Calculated properties

We ran DFT-HSE06 on Si_Hf–C_O in polar orthorhombic HfO2 in Pca21, #29 (charge -1, spin 1/2, on the O site with 4 Hf at a mean 2.18 Å, about C1 symmetry, nucleus: Hf with 6 O at 2.04 to 2.35 Å and 1 C at 2.33 Å, 2.33 Å from the atom with the most spin) (remark: this charge is never the stable one; the electron may be partly the host's own) and found that its net spin on the atom (in its Voronoi cell) is 0.042 electrons, its net s spin on the atom (in its PAW sphere) is 0.002 electrons, its net p spin on the atom (in its PAW sphere) is 0.006 electrons and its net d spin on the atom (in its PAW sphere) is 0.027 electrons.